## CsCuF4 [I4/mcm]
r2SCAN+rVV10 results
magnetic moment per atom: 0.0 μB/atom

## LaTiSi3 [#194]
DFT (r2SCAN) results
bulk resistivity at room temperature: 24 uOhm cm

## C3SeCl [P2/c]
hybrid DFT (HSE06) results
calculated bandgap: 2.1 eV

## BeP [#139]
DFT (r2SCAN) results
density ρ: 2.16 g/cc
energy relative to competing phases: 86 meV per atom
E_coh per atom: 3.86 eV atom⁻¹
Fermi-level density of states: 0.05 per eV per atom

## ordered CaAl2Te0.25Se3.75 [#3]
DFT (r2SCAN) results
enthalpy of formation: -1.4 eV atom⁻¹

## rocksalt SnSe
r2SCAN with spin-orbit coupling results
E_inv (r2SCAN, negative for inverted bands): -0.59 eV

## Ba2AuBO3 [#164]
r2SCAN+rVV10 results
mean atomic volume: 20 Å3/atom

## Li3Pb [#225]
derived from r2SCAN and from Eliashberg theory (on PBEsol's linear response) results
B_c(0 K): 4 mT

## CaPbS2 [#141]
vdW-DF-cx results
mean atomic volume: 24 Å3/atom

## Hf6CoBi2 [#189]
DFT (r2SCAN) results
mean atomic volume: 21 Å3/atom

## ICl3 [P-1]
DFT (r2SCAN) results
principal EFG component V_zz at Cl: 33.73 10²¹ V/m²
η_Q(Cl): 0.15
NQR frequency ν(³⁵Cl): 33.45 MHz
C_Q(³⁵Cl): 66.64 MHz

## NbVO5 [Cc]
DFT (r2SCAN) results
hydrostatic piezoelectric strain constant: 9.9 pC/N
maximum shear piezoelectric coefficient: 27.6 pC/N
maximum thickness-shear electromechanical coupling coefficient k²: 12.2 %

## Bi2O3 [#164]
DFT (r2SCAN) results
density ρ: 6.36 g/cc
measured: Bi2O3 (α, P21/c): density 9.2 g/cm³ (directly measured density)

## ScNiAl5 [#123]
phonons alone in r2SCAN, at 300 K results
electronic mean free path ℓ at room temperature calculated with r²SCAN: 16.9 nm

## NaTl2PO4 [#11]
DFT (r2SCAN) results
density ρ: 6.67 g/cc
energy relative to competing phases: 17 meV per atom
E_coh per atom: 4.39 eV atom⁻¹

## NaBiTe2 [#166], temperature: 600, carriers: holes, doping: 19
derived from strained cells' stresses (r2SCAN+rVV10) results
longitudinal elastic wave velocity v_l: 3.1 km s⁻¹